Task: estimate the r2SCAN result for Y2Pd4AlSn3 (P-4m2).
Answer: hyperbolic bandwidth 0.00 eV and mean imaginary part of the interband dielectric function from 800 to 2500 nm 28

Task: estimate the r2SCAN result for MgPdIn4 (I4/mcm).
Answer: hyperbolic bandwidth 0.00 eV and mean imaginary part of the interband dielectric function from 800 to 2500 nm 54

Q: What does r²SCAN+rVV10 give for NiPtBi (P-3m1)?
A: The hyperbolic bandwidth is 0.00 eV and the mean imaginary part of the interband dielectric function from 800 to 2500 nm is 51.

Q: What does r2SCAN give for Pt2Sb (Cmc2_1)?
A: The hyperbolic bandwidth is 0.00 eV and the mean imaginary part of the interband dielectric function from 800 to 2500 nm is 48.